Simulation summary

Q: What does r²SCAN on r²SCAN+rVV10 geometries give for Si in place of Al at the 180° domain wall on (21-30) in wurtzite AlN (an IDB* with a kink every 2½ cells, whose step moves those kinks, charge +1, one defect per 82 Å² of wall) (remark: not checked against measurements)?
A: The barrier for the same area of wall without the defect is 1.027 eV.

Q: What does optB88-vdW//rev-vdW-DF2 give for the reaction Ni(cyclo[CCHCHCHCH])* → Ni* + cyclo[CCHCHCHCH]* on Ni/Si-terminated NiSi(111) (remark: the same calculation in rev-vdW-DF2 missed its lab check; the saddle is mainly another motion than the bond's breaking)?
A: The activation barrier from the adsorbed reactant is 0.84 eV.

Q: What does HISS give for a vacant O site with nitrogen introduced, located close to where amorphous Al₂O₃ meets the (001) face of bixbyite In₂O₃ (4.7 Å from interface 1, on the bixbyite In₂O₃ side) (remark: one site in one model; a metastable level in HSE06; the same calculation in HSE06 missed its lab check)?
A: The transition level above valence band of bixbyite In2O3 (+2/+1) is 2.32 eV and the transition level above valence band of bixbyite In2O3 (+1/0) is 1.88 eV.

Task: estimate the HSE06 result for a Feᵢ center in α-quartz SiO₂ (space group P3₂21) (charge +1, spin 3/2, about C2 symmetry, nucleus: O with 2 Si at 1.64 to 1.65 Å and 1 Fe at 2.11 Å, 2.11 Å from the atom with the most spin, mean of 2 alike).
Answer: principal ¹⁷O hyperfine value (smallest in size) -4.82 MHz, principal ¹⁷O hyperfine value (middle in size) -6.43 MHz, principal ¹⁷O hyperfine value (largest in size) -8.99 MHz and core-polarization part of the isotropic ¹⁷O hyperfine coupling 0.59 MHz

Q: What does HSE06 give for an O vacancy in the near-interface region of SiO₂ on strained Si₀.₇₅Ge₀.₂₅(110) (matched to Si) (distance to interface 2 = 5.5 Å, in a-SiO₂, Si coordination number 2) (remark: one site in one model; one charge is only metastable; this method missed its lab check; includes rebonding)?
A: The mass-weighted displacement ΔQ between the charge states (+1/0) is 13.7 amu^½ Å.

Task: estimate the ωB97M-V//ωB97X-D3(BJ) result for an intermediate of the gas-phase ligand exchange MoI4 + AlH3 → MoHI3 + AlH2I (triplet, with both the old and the new bonds, off the path) (remark: not checked against measurements).
Answer: enthalpy at 298 K relative to the separated reactants -104.0 kJ/mol

Task: estimate the LC-ωPBE-D3(BJ)/SMD//B3LYP-D4 result for Si–O bond cleavage in Si(NHSiH₃)₂(OH)-OSiH₃ (silicon oxynitride cluster model) by H2O in aqueous solution (extra explicit H2O: 3, medium: pure water, mechanism: associative) (remark: this method missed its lab check; the change with temperature is unreliable).
Answer: log10 of the Eyring rate per bond in s⁻¹ (80 °C, in pure water) -1.4 and log10 of the Eyring rate per bond in s⁻¹ (160 °C, in pure water) -0.8

Q: What does r²SCAN+rVV10 give for atomic Cl adsorbed on bare Si(111), with adatoms and rest atoms (2×2) (coverage 0.65 per nm²) (remark: the gap nearly closes, so it's sensitive to the cell and method)?
A: The shortest bond from adsorbate Cl to surface Si is 2.09 Å.

Q: What does optB88-vdW//rev-vdW-DF2 give for Hf(HBr)(NH)Br₂* dissociation into Hf(NH)Br₂* and HBr* on the Hf/N-terminated HfN(100) surface (remark: the same calculation in rev-vdW-DF2 missed its lab check; freeing the products takes more than this barrier; a reactant or product has no intact minimum; further bonds break past the saddle)?
A: The activation barrier from the adsorbed reactant is 0.09 eV.

Task: estimate the r2SCAN result for an O atom (bonded to 3 Ga at 1.87 to 1.98 Å) in am-Ga₂O₃ (quenched structure 3, no defects) (remark: such values missed their lab check; a learned potential made the glass).
Answer: quadrupole coupling C_Q of ¹⁷O 4.89 MHz and field-gradient asymmetry η 0.55

Q: What does detailed balance with unit sticking on r²SCAN+rVV10//rev-vdW-DF2 give for SiF₃N(CH₃)₂ adsorbed on Si-terminated t-MoSi₂(112) (remark: the same calculation in rev-vdW-DF2 missed its lab check on binding energies)?
A: The log10 of the desorption rate constant in s⁻¹ (200 °C) is 8.4, the log10 of the desorption rate constant in s⁻¹ (300 °C) is 10.0 and the log10 of the desorption rate constant in s⁻¹ (400 °C) is 11.1.

Q: What does r²SCAN+rVV10//rev-vdW-DF2 give for an adlayer of Me-amd on Al-terminated θ-CuAl2(001) (1.83 nm² cell, Me-amd: N,N'-dimethylacetamidinate) (remark: not checked against measurements)?
A: The mean formation energy per adsorbate (0.5 per nm², against CH4(g), NH3(g) and H2(g)) is 2.89 eV, the mean formation energy per adsorbate (1.1 per nm², against CH4(g), NH3(g) and H2(g)) is 2.90 eV, the mean formation energy per adsorbate (1.6 per nm², against CH4(g), NH3(g) and H2(g)) is 2.95 eV, the mean formation energy per adsorbate (2.2 per nm², against CH4(g), NH3(g) and H2(g)) is 3.04 eV, the mean formation energy per adsorbate (2.7 per nm², against CH4(g), NH3(g) and H2(g)) is 3.11 eV and the mean formation energy per adsorbate (3.3 per nm², against CH4(g), NH3(g) and H2(g)) is 3.30 eV.

Task: estimate the r²SCAN with HSE06 band edges result for Cu on Li's site in ferroelectric LiNbO3 (space group R3c) (remark: this method missed its lab check on levels).
Answer: zero phonon line (electron capture at charge +2) 2.99 eV, relaxation energy (electron capture at charge +2) 0.98 eV, mean phonon energy (electron capture at charge +2) 64 meV, lower bound on the Huang Rhys factor (electron capture at charge +2) 15.2, classical barrier to nonradiative capture (electron capture at charge +2) 1.04 eV and emission width at 300 K (electron capture at charge +2) 0.64 eV

Q: What does ωB97X-D3(BJ) give for gaseous InMeEt (name: ethyl(methyl)indium)?
A: The zero-point energy is 2.697 eV.

Task: estimate the CCSD(T)//ωB97X-D3(BJ) result for gaseous InHBr2 (name: dibromohydridoindium) (remark: not checked against measurements).
Answer: vertical ionization energy 10.53 eV, adiabatic ionization energy 9.94 eV, vertical electron affinity 0.52 eV, adiabatic electron affinity 1.77 eV and anion vertical detachment energy 2.73 eV

Q: What does LDA give for P21/c ZrO₂ with 12.5% of the cations replaced by Sb, charge-balanced by O vacancies at 3.12% site concentration (fully relaxed, single Zr₂₈Sb₄O₆₂ SQS) (remark: not checked against measurements)?
A: The mean optical permittivity is 5.59.

Q: What does PBEsol give for GeP₃ (space group R3̄m) (r²SCAN geometry)?
A: The mean Fermi velocity is 8.17 ×10⁵ m/s.

Q: What does PBEsol give for a single Co adatom on a single pseudomorphic layer of W on Mo(110) (remark: the same calculation in r2SCAN+rVV10 missed its lab check on metal adatoms; functionals disagree on its spin; the added element's arrangement is assumed)?
A: The adsorption energy from the free atom (negative if bound) is -5.531 eV.

Q: What does transition-state theory on rev-vdW-DF2//r²SCAN+rVV10 give for the reaction Mo(C6H6)2 → C12H11Mo* + H* (by C-H scission) on bare Ru(0001) (1.01 nm² cell, gas at 10 Pa) (remark: this method missed its lab check on sticking probabilities; a structure isn't fully relaxed; crowded by its periodic images)?
A: The log10 of the reaction probability per collision (250 °C) is 0.0.

Q: What does r2SCAN give for a Ru(Cd) center in zinc-blende CdS (space group F4̄3m) (remark: this charge state isn't settled)?
A: The Bader charge of the Ru atom (defect charge 0) is 0.82 e.

Task: estimate the r²SCAN-D4//ωB97X-D3(BJ) result for the gas-phase DI channel e⁻ + VOCl → 2e⁻ + VCl⁺ + O (remark: not checked against measurements).
Answer: thermochemical threshold energy at 0 K 14.03 eV

Q: What does rev-vdW-DF2 give for the reaction Sc(cyclo[C(CH2)CHCHCHCH])* → Sc* + cyclo[C(CH2)CHCHCHCH]* on Al/Sc-terminated Al3Sc(111) precovered with 12.1 N per nm² (A = 1.16 nm²) (remark: this method missed its lab check on clean surfaces' barriers; the layer has a lower arrangement that the search missed; the surface itself rearranges; counts from the reactant's rearranged layer; the top may be too high, as its layer is in a higher form than the reactant's; may include a further rebuilding of the surface)?
A: The energy of the transition state less that on the clean surface, both relative to the gas is -1.39 eV.

Task: estimate the detailed balance with unit sticking on r²SCAN+rVV10//rev-vdW-DF2 result for SiH₂F₂ adsorbed on Ni-terminated δ-Ni₂Si(100) (axes b < a < c) (remark: the same calculation in rev-vdW-DF2 missed its lab check on binding energies).
Answer: log10 of the desorption rate constant in s⁻¹ (200 °C) -5.7, log10 of the desorption rate constant in s⁻¹ (300 °C) -1.8 and log10 of the desorption rate constant in s⁻¹ (400 °C) 0.9

Task: estimate the HSE06 result for a Mo(Hf) center in baddeleyite-type HfO₂ (charge -1, spin 3/2, about C1 symmetry, nucleus: O with 3 Hf at 2.12 to 2.24 Å and 1 Mo at 2.23 Å, 2.23 Å from the atom with the most spin).
Answer: principal ¹⁷O hyperfine value (smallest in size) -1.29 MHz, principal ¹⁷O hyperfine value (middle in size) -4.86 MHz, principal ¹⁷O hyperfine value (largest in size) -5.41 MHz and core-polarization part of the isotropic ¹⁷O hyperfine coupling 1.04 MHz